With GFN1-xTB (tight binding), we obtain for N8PbSi5 (No. 166) (+0.75% biaxial strain in the (0001) plane) an energy relative to the unstrained cell of 1.579 meV/atom and a mean in-plane stress, positive in tension of 3.397 GPa. Calculations on InTe (R3m) (-1.2% biaxial strain in the (0001) plane) with PET-OMAD-S+D3(BJ) (machine-learned potential) yield an energy relative to the unstrained cell of 1.962 meV/atom and a mean in-plane stress, positive in tension of -0.780 GPa.